## corundum (Al2O3), vacancy–vacancy defect pair (v_O–v_O), charge +2, atom: Al with 4 O at 1.82 to 1.96 Å, 1.9 Å from the defect
HSE06 ΔSCF on r²SCAN geometries results
remark: such values missed their lab check, which had only other elements
core-level Al 2p binding-energy shift (relative to the perfect crystal): 0.14 eV

## AlN, Si-on-Al substitution (Si_Al), charge -1, atom: Al with 4 N at 1.90 to 2.00 Å and 1 Si at 2.45 Å, 2.5 Å from the defect
HSE06 ΔSCF on r²SCAN geometries results
remark: such values missed their lab check, which had only other elements
core-level Al 2p binding-energy shift (relative to the perfect crystal): -0.86 eV

## amorphous Al2O3 on amorphous In3GaZn2O8, Al atom (bonded to 6 O at 1.84 to 2.02 Å; 1.2 Å into the amorphous Al2O3 from the interface) in a stack
PBEsol ΔSCF on HSE06 geometries results
remark: atoms' shifts narrowly missed their lab check; one small model of the interface; the frozen core made Al's shifts 12% off in test molecules
core-level Al 2p binding-energy shift (relative to the mean line inside the amorphous Al2O3): -0.36 eV
initial-state part of the Al 2p shift (relative to the mean line inside the amorphous Al2O3): -0.21 eV
final-state (screening) part of the Al 2p shift (relative to the mean line inside the amorphous Al2O3): -0.15 eV

## Al2O3/Al0.25Ga0.75N(0001), Al atom (bonded to 1 F at 1.69 Å, 2 O at 1.74 to 1.81 Å and 1 N at 1.82 Å; bonded to the added F; 0.7 Å into the amorphous Al2O3 from the interface at the N face (000-1) of Al0.25Ga0.75N) at an O vacancy with added 2 F (charge 0; 1.2 Å into the amorphous Al2O3 from the interface at the N face (000-1) of Al0.25Ga0.75N) in a stack
HSE06 ΔSCF results
remark: atoms' shifts narrowly missed their lab check; one small model of the interface; the glass has partly ordered; the frozen core made Al's shifts 12% off in test molecules; includes this model's interface dipole
core-level Al 2p binding-energy shift (relative to the mean line inside the Al0.25Ga0.75N without the defect): 1.42 eV

## AlAs, antisite Al on the As sublattice (Al_As), charge -2, atom: Al with 4 Al at 2.44 to 2.45 Å, part of the defect
PBEsol ΔSCF on r²SCAN geometries results
remark: such values missed their lab check, which had only other elements
core-level Al 2p binding-energy shift (relative to the perfect crystal): -3.73 eV

## amorphous SiO2 with an amorphous Al2O3 overlayer, Al atom (bonded to 1 H at 1.68 Å and 4 O at 1.79 to 1.96 Å; bonded to the added H; 1.6 Å into the amorphous Al2O3 from the interface) at interstitial H (charge -1; 2.2 Å into the amorphous Al2O3 from the interface) in a stack
HSE06 ΔSCF results
remark: atoms' shifts narrowly missed their lab check; one small model of the interface; includes a wider rearrangement of the stack; the frozen core made Al's shifts 12% off in test molecules
core-level Al 2p binding-energy shift (relative to the same atom without the defect): -0.80 eV

## amorphous Al2O3 on the (-201) surface of β-Ga2O3, Al atom (bonded to 3 O at 1.75 to 1.77 Å and 1 F at 1.83 Å; bonded to the added F; 0.5 Å into the amorphous Al2O3 from the interface) at an O vacancy with added F (charge +1; 0.9 Å into the amorphous Al2O3 from the interface) in a stack
HSE06 ΔSCF results
remark: atoms' shifts narrowly missed their lab check; one small model of the interface; the glass has partly ordered; the frozen core made Al's shifts 12% off in test molecules
core-level Al 2p binding-energy shift (relative to the same atom without the defect): 1.11 eV

## Al2O3 on In-terminated InAs(001), Al atom (bonded to 5 O at 1.81 to 2.21 Å; 1.4 Å into the amorphous Al2O3 from the interface) in a stack
PBEsol ΔSCF on HSE06 geometries results
remark: atoms' shifts narrowly missed their lab check; one small model of the interface; the frozen core made Al's shifts 12% off in test molecules
core-level Al 2p binding-energy shift (relative to the mean line inside the amorphous Al2O3): 0.36 eV
initial-state part of the Al 2p shift (relative to the mean line inside the amorphous Al2O3): 0.75 eV
final-state (screening) part of the Al 2p shift (relative to the mean line inside the amorphous Al2O3): -0.39 eV

## Al2O3 on cation-terminated In0.5Ga0.5As(001), Al atom (bonded to 4 O at 1.73 to 1.96 Å; 2.2 Å from the defect's centre; 1.7 Å into the amorphous Al2O3 from the interface) at an O vacancy (charge +2; 3.3 Å into the amorphous Al2O3 from the interface) in a stack
r²SCAN ΔSCF on HSE06 geometries results
remark: atoms' shifts narrowly missed their lab check; one small model of the interface; the alloy is an ordered stand-in; the frozen core made Al's shifts 12% off in test molecules
core-level Al 2p binding-energy shift (relative to the mean line inside the amorphous Al2O3 without the defect): 1.20 eV

## monoclinic HfO2(001) film with Ti3AlC(001) top and bottom electrodes, Al atom (bonded to 1 O at 1.83 Å and 8 Ti at 2.67 to 3.16 Å; bonded to the added O; 4.1 Å into the electrode from the electrode's outer plane) at interstitial O (4.1 Å into the electrode from the electrode's outer plane) in a stack
PBEsol ΔSCF on r²SCAN geometries results
remark: atoms' shifts narrowly missed their lab check; one small model of the interface; the stack's own moments are left out; the frozen core made Al's shifts 12% off in test molecules
core-level Al 2p binding-energy shift (relative to the mean line inside the electrode without the defect): 0.42 eV
initial-state part of the Al 2p shift (relative to the mean line inside the electrode without the defect): 0.31 eV
final-state (screening) part of the Al 2p shift (relative to the mean line inside the electrode without the defect): 0.11 eV

## rhombohedral perovskite LaAlO3, vacancy–vacancy defect pair (v_Al–v_O), charge -1, atom: Al with 5 O at 1.77 to 1.87 Å, 2.1 Å from the defect
r²SCAN ΔSCF results
remark: such values missed their lab check, which had only other elements
core-level Al 2p binding-energy shift (relative to the perfect crystal): 0.11 eV
initial-state part of the Al 2p shift (relative to the perfect crystal): 0.15 eV
final-state (screening) part of the Al 2p shift (relative to the perfect crystal): -0.04 eV

## amorphous InGaZnO4 with an amorphous Al2O3 overlayer, Al atom (bonded to 6 O at 1.88 to 2.20 Å; 0.6 Å into the amorphous Al2O3 from the interface) in a stack
HSE06 ΔSCF results
remark: atoms' shifts narrowly missed their lab check; one small model of the interface; the frozen core made Al's shifts 12% off in test molecules
core-level Al 2p binding-energy shift (relative to the mean line inside the amorphous Al2O3): 0.49 eV

## Al2O3/GaN(0001), Al atom (bonded to 4 O at 1.74 to 1.85 Å; 2.1 Å from the defect's centre; 4.1 Å into the amorphous Al2O3 from the interface at the Ga face (0001) of GaN) at an O vacancy (charge +2; 3.6 Å into the amorphous Al2O3 from the interface at the Ga face (0001) of GaN) in a stack
PBEsol ΔSCF on HSE06 geometries results
remark: atoms' shifts narrowly missed their lab check; one small model of the interface; the glass has partly ordered; includes a wider rearrangement of the stack; the frozen core made Al's shifts 12% off in test molecules
core-level Al 2p binding-energy shift (relative to the mean line inside the amorphous Al2O3 without the defect): 1.18 eV
initial-state part of the Al 2p shift (relative to the mean line inside the amorphous Al2O3 without the defect): 1.21 eV
final-state (screening) part of the Al 2p shift (relative to the mean line inside the amorphous Al2O3 without the defect): -0.03 eV

## o-Hf0.5Zr0.5O2(100)/a-Al2O3 heterostructure, Al atom (bonded to 6 O at 1.88 to 2.13 Å; 4.5 Å into the amorphous Al2O3 from the interface) in a stack
HSE06 ΔSCF results
remark: atoms' shifts narrowly missed their lab check; one small model of the interface; the alloy is an ordered stand-in; the frozen core made Al's shifts 12% off in test molecules
core-level Al 2p binding-energy shift (relative to the mean line inside the amorphous Al2O3): 0.55 eV

## heterostructure of Al2O3 on 4H-SiC with (0001) substrate orientation, Al atom (bonded to 4 O at 1.77 to 1.89 Å; 3.1 Å into the amorphous Al2O3 from the interface at the Si face (0001) of 4H-SiC) in a stack
HSE06 ΔSCF results
remark: atoms' shifts narrowly missed their lab check; one small model of the interface; the frozen core made Al's shifts 12% off in test molecules
core-level Al 2p binding-energy shift (relative to the mean line inside the amorphous Al2O3): -0.43 eV

## alpha-quartz SiO2 (P3_221), Al–Mg defect pair (Al_Si–Mg_Si), charge -1, atom: Al with 4 O at 1.69 to 1.88 Å, part of the defect
r²SCAN ΔSCF results
remark: such values missed their lab check, which had only other elements
core-level Al 2p binding-energy shift (relative to Al on Si's site at charge -1): 0.96 eV
initial-state part of the Al 2p shift (relative to Al on Si's site at charge -1): 1.03 eV
final-state (screening) part of the Al 2p shift (relative to Al on Si's site at charge -1): -0.07 eV

## Ge, Al–C defect pair (Al_Ge–C_Ge), at the measured lattice, charge -1, atom: Al with 1 C at 2.06 Å and 3 Ge at 2.50 to 2.51 Å, part of the defect
HSE06 ΔSCF on r²SCAN geometries results
remark: such values missed their lab check, which had only other elements; one k-point can split like atoms by about 0.3 eV
core-level Al 2p binding-energy shift (relative to Al on Ge's site at charge -1): 0.54 eV

## Si, Al–Na defect pair (Al_Si–Na_i), charge 0, atom: Al with 4 Si at 2.36 to 2.51 Å and 1 Na at 2.53 Å, part of the defect
HSE06 ΔSCF on r²SCAN geometries results
remark: such values missed their lab check, which had only other elements; one k-point can split like atoms by about 0.3 eV
core-level Al 2p binding-energy shift (relative to Al on Si's site at charge -1): 0.64 eV

## pair of W(110) electrodes separated by amorphous Al2O3, Al atom (bonded to 3 O at 1.82 to 1.95 Å and 4 W at 2.71 to 3.21 Å; 2.2 Å into the amorphous Al2O3 from the electrode's outer plane) in a stack
r²SCAN ΔSCF results
remark: atoms' shifts narrowly missed their lab check; one small model of the interface; the stack has a lower, rebuilt form; the shift's zero is unsure by a few tenths of an eV; the frozen core made Al's shifts 12% off in test molecules
core-level Al 2p binding-energy shift (relative to the mean line 3 to 5.5 Å from the metal in the amorphous Al2O3): -1.86 eV

## amorphous Al2O3 on amorphous InGaZn4O7, Al atom (bonded to 4 O at 1.73 to 1.81 Å; 3.1 Å from the defect's centre; 0.9 Å into the amorphous InGaZn4O7 from the interface) at an O vacancy with added 2 H (charge +4; 1.6 Å into the amorphous Al2O3 from the interface) in a stack
HSE06 ΔSCF results
remark: atoms' shifts narrowly missed their lab check; one small model of the interface; includes a wider rearrangement of the stack; atoms move off their sites; the passivant doesn't stay bonded at the defect; the frozen core made Al's shifts 12% off in test molecules; includes this model's interface dipole
core-level Al 2p binding-energy shift (relative to the mean line inside the amorphous Al2O3 without the defect): 1.18 eV